* Ra₂PdZrO₆ in Fm3̄m, no. 225: r²SCAN electronic permittivity 6.82, lowest optical vibration 103 cm⁻¹, highest vibration at Γ, with the longitudinal shift 700 cm⁻¹, largest principal refractive index 2.61, largest principal Born charge of Zr 7.91 e
* ZrV₂O₆I₂ in P3̄m1, no. 164: r²SCAN electronic permittivity 3.25, lowest optical vibration -29 cm⁻¹, highest vibration at Γ, with the longitudinal shift 1021 cm⁻¹, largest principal refractive index 1.94, largest principal Born charge of Zr 8.25 e
* Rb₂TiO₃ in Cmcm, no. 63: r²SCAN electronic permittivity 3.22, lowest optical vibration at Γ 74 cm⁻¹, highest vibration at Γ, with the longitudinal shift 831 cm⁻¹
* Ag₂ZnCl₄ in I4̄2m, no. 121: r²SCAN electronic permittivity 3.18
* Sr2CeTa2N6 in I4/mmm: r²SCAN electronic permittivity 8.72, lowest optical vibration 78 cm⁻¹, highest vibration at Γ, with the longitudinal shift 875 cm⁻¹, frequency of Sr in step with its own copies 129 cm⁻¹
* BiF₃ in P6₃/mmc, no. 194: r²SCAN electronic permittivity 3.65
* ordered K₁.₅Na₀.₅NiSe₂ in Pmm2, no. 25: r²SCAN electronic permittivity 6.03
* Li₃TlCl₆ in C2, no. 5: r²SCAN electronic permittivity 3.35
* Cs₂NaAlP₂ in Ibam, no. 72: r²SCAN electronic permittivity 5.65, lowest optical vibration at Γ 52 cm⁻¹, highest vibration at Γ, with the longitudinal shift 387 cm⁻¹
* SnGeS2 in R3m: r²SCAN electronic permittivity 6.98, lowest optical vibration at Γ 21 cm⁻¹, highest vibration at Γ, with the longitudinal shift 350 cm⁻¹
* Li₄La₇Sb₅O₂₄ in R3, no. 146: r²SCAN electronic permittivity 4.29, lowest optical vibration at Γ -76 cm⁻¹, highest vibration at Γ, with the longitudinal shift 703 cm⁻¹
* KAuSe₂ in P4/mbm, no. 127: r²SCAN electronic permittivity 7.45
* Li₂ZrMoO₆ in R3, no. 146: HSE06 electronic permittivity 4.56, lowest optical vibration at Γ 156 cm⁻¹, highest vibration at Γ, with the longitudinal shift 918 cm⁻¹
* Ba₂SrSc₂O₆ in I4/mmm, no. 139: r²SCAN electronic permittivity 3.95, lowest optical vibration at Γ 69 cm⁻¹, highest vibration at Γ, with the longitudinal shift 662 cm⁻¹, mean frequency of the polar vibrations 163 cm⁻¹
* ordered Ba₀.₅Ca₀.₅Mg₂Bi₂ in P2/m, no. 10: r²SCAN electronic permittivity 10.73
* MgBe2P2 in P-3m1: r²SCAN electronic permittivity 8.63